Calculated properties

r²SCAN predicts that Au_Ag in LaYAgZn (space group F-43m) (1/8 substitution) has a ΔE_sub of -1.17 eV.